Simulation summary

Crystal  Space group  Functional  net spin moment [μ_B/atom]  observed
half-Heusler YPdBi  -  r2SCAN meta-GGA  0.00  -
CdGaON  No. 29  r2SCAN meta-GGA  0.00  -
Ti6Ge5  No. 72  r2SCAN meta-GGA  0.00  -
Nb4AlC3 MAX phase  -  r2SCAN meta-GGA  0.00  -
double perovskite Ba2YSbO6  No. 225  r2SCAN meta-GGA  0.00  -
Cu3ScO6  No. 65  r2SCAN meta-GGA  0.00  -
ZrNb7  No. 166  r2SCAN meta-GGA  0.00  -
Pd3Te2  No. 63  r²SCAN+rVV10  0.00  -
wurtzite ZnO  -  r2SCAN meta-GGA  0.00  ZnO (P63mc): saturation moment per atom = 0.0045 μB (298 K, defect-induced magnetism, 480 nm thick film, maximum versus thickness; bulk is diamagnetic, SQUID magnetometry)
Ba3MgTaNbO9  P3m1  r2SCAN meta-GGA  0.00  -
Mo5As4  No. 87  r2SCAN meta-GGA  0.00  -
Ca2Sn3O8  No. 166  r2SCAN meta-GGA  0.00  -